DFT results

ordered Ga0.125Al0.875N (Cm, #8), Ta_Al center, an ordered alloy, on the 4b site with 4 N neighbours at a mean 1.89 Å / DFT-HSE06 / most positive thermodynamically stable charge state: 2 e
orthorhombic germanium(II) selenide, O_i center / DD-RSH-CAM (remark: a lower state may be missing; a further charge may be stable; a charge may not be stable; this method missed its lab check) / most positive thermodynamically stable charge state: 0.00 e / lowest stable charge state: -2 e
c-boron nitride, Co_B center / DD-RSH-CAM (remark: a charge may not be stable; this method missed its lab check) / most positive thermodynamically stable charge state: 2 e
cristobalite-like germanium(IV) selenide (I-42d, #122), C_Ge center / r2SCAN+rVV10 with HSE06 band edges (remark: a further charge may be stable) / most positive thermodynamically stable charge state: 0.00 e
zinc-blende Ge0.5Si0.5 (F-43m, #216), Al_i center / DD-RSH-CAM (remark: a lower state may be missing; this method missed its lab check) / most positive thermodynamically stable charge state: 1 e / lowest stable charge state: 0.00 e
substitutional defect C_In in an unsupported InSe sheet one monolayer thick / DFT-HSE06 / maximum stable defect charge q_max: 1 e / most negative stable charge state: -1 e
wurtzite AlN (P63mc), Be on Al's site / DD-RSH-CAM (remark: a further charge may be stable; this method missed its lab check) / most positive thermodynamically stable charge state: 0.00 e / lowest stable charge state: -1 e
calcium difluoride (Fm-3m, #225), Ti_i center / r2SCAN with HSE06 band edges (remark: a lower state may be missing; the guest may have taken a host atom's site; a further charge may be stable) / most positive thermodynamically stable charge state: 4 e
W-site Cd in free-standing 2H-WSe2 single layer / DFT-HSE06 / maximum stable defect charge q_max: 1 e / most negative stable charge state: -1 e
sinoite (disilicon dinitride oxide), Fe_i center / DD-RSH-CAM (remark: a lower state may be missing; this method missed its lab check) / most positive thermodynamically stable charge state: 2 e
α-trisilicon tetranitride (P31c, #159), S_N center, on the 6c site with 3 Si neighbours at a mean 1.73 Å / DFT-HSE06 (remark: this method missed its lab check) / most positive thermodynamically stable charge state: 1 e / lowest stable charge state: -3 e
3C-SiC (F-43m), O on C's site / DFT-HSE06 (remark: a further charge may be stable) / most positive thermodynamically stable charge state: 2 e / lowest stable charge state: 0.00 e
CuAu-I Ga0.5Al0.5As, Ru_Ga center, an ordered alloy / DFT-HSE06 / most positive thermodynamically stable charge state: 1 e
monoclinic diarsenic tritelluride, Zn_As center, on the 4i site with 6 Te neighbours at a mean 2.88 Å / r2SCAN+rVV10 with HSE06 band edges (remark: a charge may not be stable; a further charge may be stable; this method missed its lab check) / most positive thermodynamically stable charge state: 1 e / lowest stable charge state: -1 e
monoclinic gallium sesquioxide, Zn_i center / DD-RSH-CAM (remark: a further charge may be stable; a lower state may be missing; this method missed its lab check) / most positive thermodynamically stable charge state: 2 e / lowest stable charge state: 0.00 e
In3AlAs4 (P-43m), Hf on In's site, an ordered alloy / DD-RSH-CAM (remark: this method missed its lab check) / most positive thermodynamically stable charge state: 1 e / lowest stable charge state: 0.00 e